First-principles data

compound; symmetry; system; method; remark; surface energy [J/m2]
(0001) hexagonal Rh₃V surface; P6₃/mmc; 10.7-Å-thick slab; PBEsol; -; 2.68
(001) monoclinic Au₂Sr₃Ge₂ surface; C2/m; 14.5-Å-thick slab; PBEsol; -; 0.83
(100) tetragonal Bi₂Zn₂Ba surface; I4/mmm; 5.0-Å-thick slab; r2SCAN; -; 0.46
(100) tetragonal SnAg surface; I4/m; 15.9-Å-thick slab; HSE06; doubtful: it includes the strain energy of another functional's geometry; 0.56
Ti3Fe2Ga; P4/mmm; (101) surface, 8.3 Å film; PET-OMat-S (machine-learned potential); -; 2.10
(100) orthorhombic GaAg₂Ca surface; Pnma; 3.9-Å-thick slab; LDA; doubtful: it includes the strain energy of another functional's geometry; 1.11
ScPtGaAl; Cmc21; (110) surface, 11.5 Å film; HSE06; doubtful: it includes the strain energy of another functional's geometry; 1.93
(11-20) rhombohedral CuNiIrBa surface; R3m; 4.2-Å-thick slab; rMS-RPBEl; doubtful: it includes the strain energy of another functional's geometry; 1.26
(110) triclinic SnRbCl₂I surface; P-1; 4.6-Å-thick slab; r2SCAN+SOC; doubtful: it includes the strain energy of another functional's geometry; 0.08
Ag2SnS2Te; Cmc21; (100) surface, 12.3 Å film; r2SCAN; -; 0.19
(001) monoclinic CuBaBSe₃ surface; C2/m; 14.1-Å-thick slab; vdW-DF; -; 0.25
CoPtNi2Al2; P4mm; (110) surface, 4.0 Å film; PBEsol; -; 1.94